Simulation summary

According to HSE06, the fluorine-on-oxygen substitutional defect in InGaZnO$_{4}$ (amorphous, 3 K/ps cooling) (at an O site originally bonded to Zn at 2.02 Å, In at 2.07 Å, Zn at 2.10 Å, In at 2.12 Å, Fermi level at the conduction band minimum, against ½F2 and ½O2) (remark: a learned potential made the glass; not checked against measurements; one site in one model; the ion has left its site, so it's more like an interstitial near a neutral vacancy) has a formation energy (charge -1) of 0.48 eV. At the DD-r2SCAN level, a silver-for-silicon substitution in beta-Si$_{3}$N$_{4}$ (net spin 3 μB at charge 0 and 2 μB at charge -1) shows a mass-weighted displacement ΔQ between the charge states (0/-1) of 0.97 amu^½ Å and a largest displacement of an atom between the charge states (0/-1) of 0.08 Å. According to HSE06, a vacancy on the oxygen sublattice in α-quartz GeO$_{2}$ [P3$_{1}$21] (charge +1, spin 1/2, about C1 symmetry, nucleus: O with 2 Ge at 1.74 Å, 4.43 Å from the atom with the most spin) (remark: this charge is never the stable one) has an isotropic ¹⁷O hyperfine coupling a of -7.84 MHz, an axial ¹⁷O hyperfine coupling b (A∥ = a + 2b) of -1.02 MHz, a quadrupole coupling eQVzz/h of ¹⁷O of -7.70 MHz, a field-gradient asymmetry η of 0.55, a net spin on the atom (in its Voronoi cell) of 0.006 electrons and a net s spin on the atom (in its PAW sphere) of 0.001 electrons. At the r²SCAN level, a vacancy on the phosphorus sublattice next to a silicon-for-gallium substitution in GaP (in its lowest form at each charge) (remark: the pair may not be bound; not checked against measurements) shows a lowest principal value of the elastic dipole (positive if it expands the crystal) (charge +2, Fermi level at the valence band top) of 0.6 eV, a middle principal value of the elastic dipole (positive if it expands the crystal) (charge +2, Fermi level at the valence band top) of 0.6 eV and a highest principal value of the elastic dipole (positive if it expands the crystal) (charge +2, Fermi level at the valence band top) of 1.5 eV. According to HSE06 ΔSCF, an N atom (bonded to 2 Si at 1.64 to 1.66 Å with an angle of 117°; 2.7 Å from the defect's centre; 3.5 Å into the amorphous Si3N4 from the interface at the Ga face (0001) of GaN) at an N vacancy (charge +1; 5.1 Å into the amorphous Si3N4 from the interface at the Ga face (0001) of GaN) in a stack of Si$_{3}$N$_{4}$/GaN structure with polar interfaces (remark: atoms' shifts narrowly missed their lab check; one small model of the interface; includes a wider rearrangement of the stack; atoms move off their sites) has a core-level N 1s binding-energy shift (relative to the same atom without the defect) of -1.63 eV. According to rev-vdW-DF2, Ru(C2H5)Cp(CO)2 adsorbed on Ru(0001) precovered with 7.5 NH per nm² (1.59 nm² cell) has a shortest bond from adsorbate Ru to surface Ru of 2.77 Å, a shortest bond from adsorbate C to surface Ru of 1.95 Å, a shortest bond from adsorbate O to surface Ru of 2.22 Å, a longest Ru-C bond length within the adsorbate of 2.34 Å, a longest C-C bond length within the adsorbate of 1.52 Å and a longest C-O bond length within the adsorbate of 1.25 Å. At the B3LYP-D4/C-PCM level, the second transition state in the aqueous cleavage of the Si-C bond of Si(OH)3-CH2Cl (a cluster model of a low-k film, as made or after a plasma) by HF (3 further explicit waters, etchant at 1 mol/L, associative path; at this point: Si-C breaks and 2 H transfers) shows a Si-C distance (bond to the leaving group) of 2.779 Å and a magnitude of the imaginary frequency of 391 cm-1. At the HSE06-D3(BJ)//r2SCAN+rVV10 level, the etch step (*Si)2(*SiCl)Si• + HCl(g) → (*Si)2(*SiCl)SiCl + H(g) (the dangling bond taking Cl from HCl) on Si(100)-2×1 with the dangling bond of every dimer atom saturated by one Cl (1.18 nm² cell) (remark: its k-points omit Γ, so the gap may be too wide) shows a computed gap of the thin slab with its surface states (before the step) of 1.48 eV, a highest occupied level of the slab (before the step, relative to vacuum) of -6.25 eV, a lowest unoccupied level of the slab (before the step, relative to vacuum) of -4.78 eV, a computed gap of the thin slab with its surface states (after the step, with any gaseous product gone) of 1.95 eV, a highest occupied level of the slab (after the step, with any gaseous product gone, relative to vacuum) of -6.54 eV and a lowest unoccupied level of the slab (after the step, with any gaseous product gone, relative to vacuum) of -4.58 eV.